Calculated properties

Task: estimate the r2SCAN+rVV10 result for C₁₄H₁₈Ag₂I₄N₂ (P1̄).
Answer: gap slope with pressure 57.5 meV/GPa, calculated gap slope with log volume -0.73 eV, calculated least direct gap slope with log volume -0.92 eV and hydrostatic bulk modulus 12.7 GPa